Computed values

At the r²SCAN+rVV10 level, the reaction O-H* + Ru(tmm)(CO)3 → O-Ru(CO)3(tmm·H)* (Ru(tmm)(CO)3 = tricarbonyl(trimethylenemethane)ruthenium) at a full inhibitor layer of butanoic acid (bound by nPrCOOH + OH* → C4H7O2* + H2O; 3.4 per nm²), less one molecule per cell, on amorphous SiO2 with 4.1 OH per nm² (1.45 nm² cell) (remark: an unconfirmed saddle; one patch of a glass that a learned potential made; the slab has a lower form) shows a Bader charge of the reacting O atom at the transition state of -1.52 e, a Bader charge of the reacting H atom at the transition state of 0.22 e, a Bader charge of the reacting Ru atom at the transition state of 0.97 e and a Bader charge of the reacting C atom at the transition state of -0.17 e.
According to PBEsol ΔSCF on r²SCAN+rVV10 geometries, a Cl atom (bonded to Al, and to Al of the surface; one of 2 alike) of intact adsorbed AlCl3 on pristine NiAl(110) (surface coverage 1.08 nm⁻²) (remark: its lab check passed, but had no case like this) has a core-level Cl 2p3/2 binding energy (from the Fermi level, calibrated to one measured line) of 198.94 eV.
At the detailed balance with unit sticking on rev-vdW-DF2 level, CH3CH(CH3)CH(CH3)CH3 adsorbed on Ru(10-11) (remark: this method missed its lab check on binding energies) shows a log10 of the desorption rate constant in s⁻¹ (200 °C) of 8.0, a log10 of the desorption rate constant in s⁻¹ (300 °C) of 9.4 and a log10 of the desorption rate constant in s⁻¹ (400 °C) of 10.3.
At the ωB97M-V/SMD//B3LYP-D4 level, the intermediate in the aqueous oxidation of the Si-Ge bond of SiH2(OH)-Ge(GeH3)3 (a cluster model of SiGe) by HO2⁻ (3 further explicit waters, etchant at 1 mol/L, multistep oxidation; at this point: adduct) shows a Si-Ge Wiberg bond order (bond to the leaving group) of 0.61, an intrinsic atomic orbital charge on the central Si of 1.12 e and an intrinsic atomic orbital charge on the leaving Ge of -0.27 e.
At the DD-r²SCAN level, the point defect W_Al in alpha-alumina (lowest-energy configuration for each charge state) (remark: the supercell may bias an open shell's anisotropy; not checked against measurements) shows a lowest principal value of the elastic dipole (positive if it expands the crystal) (charge +2, Fermi level at the valence band top) of 8.1 eV, a middle principal value of the elastic dipole (positive if it expands the crystal) (charge +2, Fermi level at the valence band top) of 12.1 eV and a highest principal value of the elastic dipole (positive if it expands the crystal) (charge +2, Fermi level at the valence band top) of 26.4 eV.
According to RPBE//rev-vdW-DF2, the reaction CuO(dmap)* → Cu(dmap)* + O* on Cu(111) (dmap: 1-dimethylamino-2-propoxide) (remark: the saddle has no imaginary mode on a rigid slab) has an activation barrier from the adsorbed reactant of 0.16 eV.
At the HSE06 level, N on S's site beside N on S's site across the layer in free-standing monolayer 2H-MoS2 (remark: a charge is only barely stable; such values missed their lab check) shows a transition level above valence band (-1/-2) of 2.20 eV, a transition level below conduction band (-1/-2) of 0.03 eV and a transition level relative to the vacuum level (-1/-2) of -4.18 eV.
According to transition-state theory on RPBE//r²SCAN+rVV10, the reaction SnH2* → Sn* + H2(g) (elimination from an adsorbed fragment; the group's H leaves with one of its own H atoms) bridging neighbouring atoms of two dimers in one row (Si and Si) on 2×1-reconstructed Si(001) with all other surface sites terminated by H (cell area 2.36 nm²) (remark: not checked against measurements) has a log10 of the rate constant of crossing the barrier in s⁻¹ (400 °C) of 2.5, a log10 of the rate constant of crossing the barrier in s⁻¹ (600 °C) of 5.0, a log10 of the rate constant of crossing the barrier in s⁻¹ (800 °C) of 6.6 and a log10 of the rate constant of crossing the barrier in s⁻¹ (1000 °C) of 7.7.
According to B2GP-PLYP-D3(BJ)//ωB97X-D3(BJ), electron-impact cracking of SiOClBr gas to SiOBr⁺ + Cl + 2e⁻ (remark: not checked against measurements) has a thermochemical threshold energy at 0 K of 13.19 eV.
According to RPBE//rev-vdW-DF2, CH3CCH2 on the (0001) surface of cobalt (remark: the same calculation in rev-vdW-DF2 missed its lab check; some starts fell apart, so it may be short-lived) has a formation energy (against CH4(g) and H2(g)) of 3.59 eV.
At the RPBE level, Cl-for-Sc substitution at the CSL interface of Al3Sc(111) and Ti-terminated TiN(111) (interfacial solute density of one atom per 0.87 nm², 1:4 surface cells in coincidence at 0°, TiN side strained by -3.4% and -3.4%) (remark: the same calculation in r2SCAN missed its lab check; an idealized interface, with no sites tried inside the TiN; the conductor would break within itself first) shows a Rice-Wang change in the work of separation per solute atom (negative if embrittling) (solute on the Al3Sc fracture surface) of -1.13 eV.
At the RPBE//r²SCAN+rVV10 level, the removal of one surface atom as H2O(g) on hydroxylated m-HfO2(-111) (2.3 nm⁻² terminal OH, 2.3 nm⁻² bridging OH) with 4.6 nm⁻² adsorbed HF (1.31 nm² supercell) (remark: not checked against measurements; a rebuilt layer, which a real surface needn't reach; an upper bound) shows a removal energy (at the easiest site found, with any ligands taken from the surface) of 0.64 eV.